Computed values

Task: estimate the BEEF-vdW on rescaled rev-vdW-DF2 geometries result for a single substitutional Pt impurity in the surface plane of Ir(100) (remark: the same calculation in rev-vdW-DF2 missed its lab check on pure metals; the real surface reconstructs, unlike this one).
Answer: substitution energy of Pt for Ir relative to bulk Pt and bulk Ir -0.47 eV and segregation energy E_seg with respect to the same type of site at a depth of 3.8 Å (negative if this site is favoured) -0.67 eV

Task: estimate the rev-vdW-DF2 result for Ta_Mo in Mo₃Si(110) (Si-terminated, site depth 2.4 Å) (remark: this method missed its lab check on pure metals).
Answer: substitution energy of Ta for Mo relative to bulk Ta and bulk Mo -0.09 eV and segregation energy E_seg with respect to the same type of site at a depth of 4.1 Å (negative if this site is favoured) 0.08 eV

Task: estimate the rev-vdW-DF2 result for Sn substituting for one Al atom at a depth of 2.3 Å in Al-terminated θ-CuAl₂(001) (remark: this method missed its lab check on pure metals).
Answer: substitution energy referenced to solid α-Sn and solid Al 0.75 eV and segregation energy E_seg with respect to the same type of site at a depth of 4.7 Å (negative if this site is favoured) 0.04 eV

Task: estimate the BEEF-vdW on rescaled rev-vdW-DF2 geometries result for Cu(111) with one Cu atom 2.1 Å below the surface replaced by S (remark: the same calculation in rev-vdW-DF2 missed its lab check on pure metals).
Answer: substitution energy ΔE_sub (S reservoir: H₂S gas minus H₂, Cu reservoir: solid Cu) 0.67 eV and segregation energy E_seg with respect to the same type of site at a depth of 4.1 Å (negative if this site is favoured) -0.08 eV

Task: estimate the BEEF-vdW on rescaled rev-vdW-DF2 geometries result for Pd in place of one Al atom in the top plane of the Al/Ni-terminated NiAl(110) surface (remark: the same calculation in rev-vdW-DF2 missed its lab check on pure metals).
Answer: substitution energy of Pd for Al relative to bulk Pd and bulk Al 0.80 eV and segregation energy E_seg with respect to the same type of site at a depth of 4.2 Å (negative if this site is favoured) -0.07 eV

Task: estimate the BEEF-vdW on rescaled rev-vdW-DF2 geometries result for Zn in place of one Si atom 2.7 Å below the Si-terminated hexagonal MoSi2(10-11) surface (remark: the same calculation in rev-vdW-DF2 missed its lab check on pure metals).
Answer: substitution energy of Zn for Si relative to bulk Zn and bulk Si 0.96 eV and segregation energy E_seg with respect to the same type of site at a depth of 4.5 Å (negative if this site is favoured) -0.03 eV

Q: What does BEEF-vdW on rescaled rev-vdW-DF2 geometries give for Ge in place of one W atom 5.1 Å below the Si-terminated tetragonal WSi2(112) surface (remark: the same calculation in rev-vdW-DF2 missed its lab check on pure metals)?
A: The substitution energy of Ge for W relative to bulk Ge and bulk W is 4.11 eV.

Task: estimate the rev-vdW-DF2 result for Rh(100) with one Rh atom 1.8 Å below the surface replaced by F (remark: this method missed its lab check on pure metals; metastable, as the impurity lies over 1 eV lower away from the site).
Answer: energy to replace one rhodium atom with fluorine, referred to gaseous HF less half a molecule of H₂ and to solid rhodium 3.74 eV and segregation energy E_seg with respect to the same type of site at a depth of 3.7 Å (negative if this site is favoured) 0.08 eV

Q: What does r2SCAN+rVV10 on rescaled rev-vdW-DF2 geometries give for one Sb-for-Si substitution 1.9 Å deep in TaSi₂(101̄2) with Si termination (remark: the same calculation in rev-vdW-DF2 missed its lab check on pure metals)?
A: The ΔE for host + SbH₃(g) → host with Sb in place of one Si + 3/2 H₂(g) + Si(s) is 0.24 eV and the segregation energy E_seg with respect to the same type of site at a depth of 4.2 Å (negative if this site is favoured) is -0.11 eV.

Q: What does BEEF-vdW on rescaled rev-vdW-DF2 geometries give for a single substitutional S impurity in the surface plane of W(100) (optimized geometry has S off its nominal site) (remark: the same calculation in rev-vdW-DF2 missed its lab check on pure metals; metastable, as the impurity lies over 1 eV lower away from the site)?
A: The substitution energy ΔE_sub (S reservoir: H₂S gas minus H₂, W reservoir: solid W) is -1.84 eV and the segregation energy E_seg with respect to the same type of site at a depth of 4.6 Å (negative if this site is favoured) is -4.87 eV.

Q: What does rev-vdW-DF2 give for a substitutional F atom in the topmost atomic layer of the stepped Ru(101̄5) surface (optimized geometry has F off its nominal site) (remark: this method missed its lab check on pure metals)?
A: The energy to replace one ruthenium atom with fluorine, referred to gaseous HF less half a molecule of H₂ and to solid ruthenium is -0.32 eV and the segregation energy E_seg with respect to the same type of site at a depth of 3.9 Å (negative if this site is favoured) is -4.75 eV.

Task: estimate the BEEF-vdW on rescaled rev-vdW-DF2 geometries result for N in place of one Ta atom 4.0 Å below the Al-terminated Al3Ta(110) surface (N relaxes off the site) (remark: the same calculation in rev-vdW-DF2 missed its lab check on pure metals).
Answer: ΔE for host + NH₃(g) → host with N in place of one Ta + 3/2 H₂(g) + Ta(s) 2.33 eV

Task: estimate the BEEF-vdW on rescaled rev-vdW-DF2 geometries result for Cu_Nb in NbSi₂(101̄2) (Si-terminated, site depth 3.3 Å) (remark: the same calculation in rev-vdW-DF2 missed its lab check on pure metals).
Answer: substitution energy of Cu for Nb relative to bulk Cu and bulk Nb 2.79 eV and segregation energy E_seg with respect to the same type of site at a depth of 4.1 Å (negative if this site is favoured) -0.57 eV

Task: estimate the r2SCAN+rVV10 on rescaled rev-vdW-DF2 geometries result for the Ti_Co defect at a site 1.9 Å under the (0001) surface of ferromagnetically ordered Co (remark: the same calculation in rev-vdW-DF2 missed its lab check on pure metals).
Answer: reaction energy for substituting Ti for Co, consuming solid Ti and forming ferromagnetic solid Co -0.31 eV and segregation energy E_seg with respect to the same type of site at a depth of 4.0 Å (negative if this site is favoured) -0.05 eV

Task: estimate the rev-vdW-DF2 result for Cl substituting for one Co atom at a depth of 4.1 Å in Al/Co-terminated CoAl(110) (remark: this method missed its lab check on pure metals).
Answer: energy to replace cobalt with chlorine, using ferromagnetic solid cobalt and gas-phase HCl minus ½ H₂ as reservoirs 4.78 eV

Task: estimate the r2SCAN+rVV10 on rescaled rev-vdW-DF2 geometries result for O_Si in Ti₅Si₃(0001) (Si/Ti-terminated, site depth 5.1 Å) (optimized geometry has O off its nominal site) (remark: the same calculation in rev-vdW-DF2 missed its lab check on pure metals; the slab may have a lower magnetic state).
Answer: substitution energy ΔE_sub (O reservoir: H₂O gas minus H₂, Si reservoir: solid Si) 1.41 eV

Q: What does r2SCAN+rVV10 on rescaled rev-vdW-DF2 geometries give for C in place of one Co atom 0.7 Å below the Si-terminated CoSi2(111) surface (remark: the same calculation in rev-vdW-DF2 missed its lab check on pure metals; the thin clean slab is slightly more stable with its upper planes slid)?
A: The E_sub (C vs. CH₄(g) − 2 H₂(g), Co vs. FM solid Co) is 3.97 eV and the segregation energy E_seg with respect to the same type of site at a depth of 3.8 Å (negative if this site is favoured) is -0.33 eV.

Task: estimate the r2SCAN+rVV10 on rescaled rev-vdW-DF2 geometries result for O_Ru in RuAl(100) (Al-terminated, site depth 4.3 Å) (optimized geometry has O off its nominal site) (remark: the same calculation in rev-vdW-DF2 missed its lab check on pure metals).
Answer: substitution energy ΔE_sub (O reservoir: H₂O gas minus H₂, Ru reservoir: solid Ru) 2.33 eV

Q: What does r2SCAN+rVV10 on rescaled rev-vdW-DF2 geometries give for B in place of one Si atom in the top plane of the Si-terminated C49-TiSi2(021) surface (axes a < c < b) (remark: the same calculation in rev-vdW-DF2 missed its lab check on pure metals; the real surface would probably be partly covered by its own adatoms)?
A: The ΔE for host + BH₃(g) → host with B in place of one Si + 3/2 H₂(g) + Si(s) is 0.02 eV and the segregation energy E_seg with respect to the same type of site at a depth of 5.4 Å (negative if this site is favoured) is 0.58 eV.

Task: estimate the RPBE on rescaled rev-vdW-DF2 geometries result for W substituting for one Si atom at a depth of 3.3 Å in Ni/Si-terminated NiSi(010) (b < a < c setting) (remark: the same calculation in rev-vdW-DF2 missed its lab check on pure metals).
Answer: substitution energy of W for Si relative to bulk W and bulk Si 2.32 eV and segregation energy E_seg with respect to the same type of site at a depth of 5.0 Å (negative if this site is favoured) -0.81 eV

Q: What does r2SCAN+rVV10 on rescaled rev-vdW-DF2 geometries give for one Ga-for-Si substitution 4.6 Å deep in NiSi₂(111) with Si termination (remark: the same calculation in rev-vdW-DF2 missed its lab check on pure metals)?
A: The ΔE for host + GaH₃(g) → host with Ga in place of one Si + 3/2 H₂(g) + Si(s) is -1.86 eV.

Q: What does r2SCAN+rVV10 on rescaled rev-vdW-DF2 geometries give for Cu in place of one Co atom 4.3 Å below the Co/Si-terminated CoSi(100) surface (remark: the same calculation in rev-vdW-DF2 missed its lab check on pure metals; the slab may have a lower magnetic state; the clean slab may be magnetic)?
A: The reaction energy for substituting Cu for Co, consuming solid Cu and forming ferromagnetic solid Co is 1.12 eV.

Task: estimate the RPBE on rescaled rev-vdW-DF2 geometries result for Ni_Al in RhAl(110) (Al/Rh-terminated, site depth 4.3 Å) (remark: the same calculation in rev-vdW-DF2 missed its lab check on pure metals).
Answer: formation energy of substitutional Ni with respect to elemental solid Al and ferromagnetic bulk Ni 2.10 eV

Q: What does rev-vdW-DF2 give for Sb in place of one Si atom 5.6 Å below the Si-terminated ZrSi2(021) surface (axes c < a < b) (remark: this method missed its lab check on pure metals)?
A: The ΔE for host + SbH₃(g) → host with Sb in place of one Si + 3/2 H₂(g) + Si(s) is -0.22 eV.